[r2SCAN+rVV10] (010)-oriented AuSnF6 surface (space group P-1), F-terminated, with F and F beneath: tensile surface stress averaged over directions = 0.2 N/m
[DFT-r2SCAN] D019 Fe3Ge (space group P63/mmc), (0001) surface, ending in Fe3Ge over Fe3Ge: surface energy = 1.64 J/m²
[r2SCAN with HSE06 band edges] dibarium trisilicate (space group P21/c), P_Si, Wyck. 4e, frac. coords [0.15, 0.18, 0.39] (remark: further charges may be stable): transition level above valence band (+1/-1) = 4.90 eV, transition level below conduction band (+1/-1) = 1.40 eV
[r2SCAN with HSE06 band edges] wurtzite aluminum nitride: p type limit above valence band = 0.23 eV, n type limit below conduction band = -0.21 eV
[DFT-r2SCAN] diamond cubic silicon, Zn_Si–C_i pair (remark: Zn_Si–C_i(+1) can rearrange into a lower defect; Zn_Si–C_i(+1) has rearranged away from the named sites; the host may rearrange around Zn_Si–C_i(+1); Zn_Si–C_i(0) can rearrange into a lower defect; Zn_Si–C_i(0) has rearranged away from the named sites; the host may rearrange around Zn_Si–C_i(0); Zn_Si–C_i can rearrange into a lower defect): transition level above valence band (+1/0) = -0.83 eV
[DFT-r2SCAN] Ce4NS3Cl3 (space group Cmc21), (110) surface, ending in S over 2 Cl: moment within spheres of topmost atoms (Ce) = 0.94 μB
[r2SCAN+rVV10] SrAl2Br8 (space group P2/c): layer thickness between outermost nuclei = 5.30 Å, layer spacing in the crystal = 7.16 Å, shortest contact between layers = 3.88 Å
[r2SCAN with HSE06 band edges] AgCd2AlS4 (space group I-42m), Si_Al: transition level above valence band (+1/0) = 2.43 eV, transition level below conduction band (+1/0) = 0.04 eV
[r2SCAN with HSE06 band edges] Ag2BiSbSe4 (space group Imma), Ag on Bi's site, in the growth that favours it most (remark: further charges may be stable): formation energy with Fermi level at valence band top (charge 0) = 0.11 eV, formation energy with Fermi level at valence band top (charge -1) = 0.11 eV, formation energy with Fermi level at valence band top (charge -2) = 0.11 eV
[DD-RSH-CAM] sodium triselenide (space group Pnma), F_Se, 4c (0.25, 0.25, 0.84): transition level above valence band (+1/-1) = 0.62 eV, transition level below conduction band (+1/-1) = 1.17 eV
[DFT-r2SCAN] Tl2TiF6 (space group P-3m1), (01-11) surface, ending in 2 F over F, from the bulk band edges: electron affinity = 4.14 eV
[DFT-r2SCAN] NdPt5 (space group P6/mmm), (10-11) surface, ending in half a plane of Pt over Pt and NdPt2: work function = 4.79 eV
[DFT-HSE06] KMgP3O9 (space group P-6c2), Ba_K: transition level above valence band (+1/-1) = 5.52 eV, transition level below conduction band (+1/-1) = 1.50 eV
[DFT-r2SCAN] L12 titanium trialuminide, arsenic dissolved at low concentration (remark: it replaces Ti): heat of solution at saturation = 1.93 eV, change of volume = 4.7 Å³ per solute atom, strongest binding with a neighbouring vacancy = -0.19 eV
[DFT-r2SCAN] zinc germanium arsenide (space group P-4m2), neutral V_As, arsenic chemical potential at its upper limit: defect formation energy = 2.03 eV
[r2SCAN+U] Sr2NiUO6 (space group P21/c), (001) surface, ending in half a plane of Sr2O2 over 2 O: surface energy = 1.16 J/m²
[r2SCAN+U] wolframite-type nickel molybdate (space group P2/c): nearest neighbours (Mo–O) = 1.79 Å, nearest neighbours (Ni–O) = 2.04 Å
[r2SCAN with HSE06 band edges] spinel magnesium indium sulfide, V_In (remark: further charges may be stable): unpaired electrons (charge +3) = 0.00, unpaired electrons (charge +2) = 1, unpaired electrons (charge +1) = 0.00, unpaired electrons (charge -1) = 0.00, unpaired electrons (charge -3) = 0.00
[r2SCAN with HSE06 band edges] Na2Ba2UO2S4 (space group P-1), H_i: unpaired electrons (charge +1) = 0.00, unpaired electrons (charge 0) = 1
[PBE0] ordered Hf0.5Zr0.5O2 (space group Pc), Ta_Hf–V_O pair, alloy with ordered site occupancy (remark: some electrons of Ta_Hf–v_O(-5) may be the host's own; Ta_Hf–v_O(-5) may not be converged): metastable transition level above valence band (-4/-5) = 5.89 eV
[r2SCAN+rVV10] BaSn2O3 (space group Pca21): layer electron affinity = 2.97 eV, layer thickness between outermost nuclei = 6.91 Å, layer spacing in the crystal = 8.54 Å, shortest contact between layers = 3.35 Å
[r2SCAN with HSE06 band edges] macedonite (lead titanate), N_O, 2c position, (x, y, z) = (0.5, 0, 0.35), growth chemical potentials minimizing the defect's E_form: formation energy with Fermi level in mid gap = 2.34 eV
[DFT-r2SCAN] (100)-oriented Ti5RhSb2 surface (space group I4/mcm), Ti-terminated, with Sb beneath: surface energy = 1.31 J/m²
[DFT-r2SCAN] (110)-oriented LaPd4Sb surface (space group Cmmm), terminated by half a layer of Pd, with LaPd beneath: work function = 3.83 eV
[r2SCAN with HSE06 band edges] Ag3Cu3P2S8 (space group P1), Cu_i, at the chemical potential limit most favorable to the defect (remark: further charges may be stable): formation energy with Fermi level at valence band top (charge +1) = 0.46 eV, formation energy with Fermi level at valence band top (charge -1) = 3.90 eV
[DFT-HSE06] (01-11)-oriented ScAl2F9 surface (space group P-3m1), terminated by half a layer of F, with F and ScAl2F6 beneath, from the bulk band edges: electron affinity = 3.19 eV
[DFT-HSE06] Sr3SbBO3 (space group P63/mmc), Sb_O: transition level above valence band (+3/+2) = 0.24 eV, transition level below conduction band (+3/+2) = 2.68 eV, transition level above valence band (+2/+1) = 0.64 eV, transition level below conduction band (+2/+1) = 2.28 eV, transition level above valence band (+1/0) = 1.85 eV, transition level below conduction band (+1/0) = 1.07 eV
[DFT-r2SCAN] (001)-oriented MnCoAl2 surface (space group P4/mmm), terminated by 2 Al, with MnCo beneath: work function = 3.39 eV
[DFT-HSE06] (001)-oriented Ca2GaRuO6 surface (space group P21/c), Ca2O2-terminated, with 2 O beneath, from the bulk band edges: electron affinity = 2.45 eV
[DD-RSH-CAM] LaGaTe2 (space group P21/m), Te vacancy, site 2e at 0.72 0.25 0.93: transition level above valence band (+2/+1) = 0.66 eV, transition level below conduction band (+2/+1) = 0.71 eV, transition level above valence band (+1/0) = 0.66 eV, transition level below conduction band (+1/0) = 0.71 eV, transition level above valence band (0/-2) = 1.07 eV, transition level below conduction band (0/-2) = 0.30 eV
[DFT-HSE06] tetragonal calcium tungstate, O_i (remark: further charges may be stable): transition level above valence band (+1/0) = 1.10 eV, transition level below conduction band (+1/0) = 4.58 eV, transition level above valence band (0/-2) = 3.08 eV, transition level below conduction band (0/-2) = 2.60 eV
[DFT-r2SCAN] potassium heptafluoroprotactinate(V) (space group C2/c), (001)-oriented surface, terminated by half a layer of F, with half a layer of F and F beneath, from the bulk band edges: electron affinity = 4.89 eV